{"formula": "hydroxylated α-Al2O3(0001), with 15.3 bridging OH per nm²", "case": "reaction O-H* + Ru(EtCp)(dmpd) → O-Ru(EtCp)* + Hdmpd (first ligand exchange; dmpd = 2,4-dimethylpentadienyl), 1.37 nm² cell", "xc": "RPBE//r2SCAN+rVV10", "remark": "r2SCAN+rVV10 missed its lab check on barriers; a higher saddle may lie on the way; a lower path may exist; includes a rearrangement after desorption; the saddle covers only part of the step", "overall kinetic barrier for reaction and desorption (largest cumulative climb between any state and a later one) [eV]": 3.75}
{"formula": "pristine Cu(100)", "case": "ordered monolayer of the carboxylic acid C11H5F17O2 (R-COOH → RCOO* + ½ H2, R = 1H,1H,2H,2H-perfluorodecyl), Γ = 2.25 molecules nm⁻², 1/cell", "xc": "rev-vdW-DF2", "remark": "this kind of calculation missed its lab check; such tilts were far too large", "θ_tilt of the chains (vs surface normal) [degrees]": 55}
{"formula": "thermal ALD of Rh on Rh(111) from Rh(CH2CHCH2)(CO)2, then O3", "case": "doses: 10 Pa for 2 s then 100 Pa for 10 s, with 5 s purges", "xc": "a mean-field microkinetic model on rev-vdW-DF2 (worse than guessing on published processes)", "remark": "this model missed its lab check; depends on steps whose barriers are unknown; the model has no sink for the precursor's carbon, so any that stays limits growth; no growth of Rh, with solid RhO2 favoured; that may be false, as this functional puts deposition too far uphill", "net Rh growth per cycle at 100 °C [atoms/nm²]": 0.00}
{"formula": "cubic Al-Sc compound Al3Sc", "sg": "No. 221", "case": "germanium on an aluminum site at an antiphase domain boundary lying on (111), displacement vector 1/2[1-10]", "xc": "r2SCAN (VASP)", "relaxation volume at a bulk-like site far from the fault plane [Å³]": -0.8}